Compound & Space group & Method & Result \\
\hline
Ba3AuGa & Fmmm & DFT (r2SCAN) & imaginary part of the interband dielectric function at 0.5 eV 45; imaginary part of the interband dielectric function at 0.75 eV 36; imaginary part of the interband dielectric function at 1 eV 26; imaginary part of the interband dielectric function at 1.25 eV 18; imaginary part of the interband dielectric function at 1.5 eV 16; imaginary part of the interband dielectric function at 2 eV 11 \\
HoCoGe2 & Cmcm & DFT (r2SCAN) & imaginary part of the interband dielectric function at 3 eV 13; imaginary part of the interband dielectric function at 5 eV 11 \\